Simulation summary

When CaVO3 (P-1) is calculated with r²SCAN+U shifted to the HSE06 gap, the refractive index at long wavelengths is 2.08, the electronic permittivity is 4.34, the refractive index at 589 nm is 2.16, the birefringence at long wavelengths is 0.257, the birefringence at 589 nm is 0.301 and the Abbe number is 17.